Computed values

- Sn4Ge4Se7S (P1): optB88-vdW (remark: doubtful: it includes the strain energy of another functional's geometry) alloy formation enthalpy from the P21/c parent compounds SnGeS2 and SnGeSe2 2.548 meV atom⁻¹